With r²SCAN+rVV10, we obtain for a face-centered cubic Ac (111)/orthorhombic YF3 (101) junction a d_min (film–substrate) of 2.68 Å and an interface dipole potential step ΔV of 0.38 eV.
With r²SCAN+rVV10, we obtain for a cubic Si (111)/orthorhombic Pb3O4 (110) junction a d_min (film–substrate) of 1.60 Å.
Calculations on a tetragonal MnAl (001)/orthorhombic PtGeSe (010) junction with r²SCAN+rVV10 yield a d_min (film–substrate) of 2.39 Å.
With r²SCAN+rVV10, we obtain for a cubic ScAl3 (111)/HfO2 (011) (Pbca) junction a d_min (film–substrate) of 1.87 Å and an interface dipole potential step ΔV of 1.12 eV.
With r²SCAN+rVV10, we obtain for Pmmn Cu3Sn(001) on P42/ncm AuBr(001) a d_min (film–substrate) of 3.56 Å and an interface dipole potential step ΔV of 0.09 eV.
With r²SCAN+rVV10, we obtain for Fm-3m Ir(111) on P63/mmc GaS(0001) a d_min (film–substrate) of 2.36 Å and an interface dipole potential step ΔV of 1.15 eV.
With r²SCAN+rVV10, we obtain for a hexagonal La (0001)/orthorhombic PbO (100) junction a d_min (film–substrate) of 2.44 Å and an interface dipole potential step ΔV of 0.79 eV.
With r²SCAN+rVV10, we obtain for a tetragonal YSi2 (103)/tetragonal MgF2 (100) junction a d_min (film–substrate) of 2.31 Å and an interface dipole potential step ΔV of -0.23 eV.
With r²SCAN+rVV10, we obtain for Fddd TiGe2(111) on Fm-3m HfO2(110) a d_min (film–substrate) of 1.98 Å and an interface dipole potential step ΔV of 1.54 eV.
With r²SCAN+rVV10, we obtain for a tetragonal MoO2 (100)/cubic GaSb (110) junction a d_min (film–substrate) of 1.89 Å and an interface dipole potential step ΔV of 0.30 eV.
With r²SCAN+rVV10, we obtain for a cubic CoAl (100)/rhombohedral La4Ti3O12 (0001) junction a d_min (film–substrate) of 1.93 Å and an interface dipole potential step ΔV of 1.98 eV.
Calculations on a rhombohedral B13C2 (0001)/palmierite-type Ba3P2O8 (0001) junction with r²SCAN+rVV10 yield a d_min (film–substrate) of 1.53 Å and an interface dipole potential step ΔV of 3.62 eV.
With r²SCAN+rVV10, we obtain for Fd-3m Pd13Te3(100) on Fm-3m ScN(100) a d_min (film–substrate) of 2.06 Å and an interface dipole potential step ΔV of 1.27 eV.
Calculations on a rutile-type RuO2 (100)/half-Heusler TmNiSb (110) junction with r²SCAN+rVV10 yield a d_min (film–substrate) of 1.84 Å and an interface dipole potential step ΔV of 1.93 eV.
Calculations on a hexagonal Hf5Al3N (10-10)/orthorhombic CdP2 (100) junction with r²SCAN+rVV10 yield a d_min (film–substrate) of 2.36 Å and an interface dipole potential step ΔV of 0.74 eV.
Calculations on a hexagonal CrSb (10-11)/cubic ZnSe2 (100) junction with r²SCAN+rVV10 yield a d_min (film–substrate) of 2.39 Å and an interface dipole potential step ΔV of -1.05 eV.